DFT results

Formula; Symmetry; Case; Functional; Volume [Å³/atom]
Ti5Mo4; P-3m1, trigonal; +2.4% biaxial strain in the (10-10) plane; PBEsol; 15.8